Computed values

r2SCAN run on Ba4SSe3 (R-3m) finished: E_form = -2.40 eV/atom
r2SCAN run on ordered Cd0.25Zn0.75S0.25Te0.75 (#38) finished: E_form = -0.63 eV/atom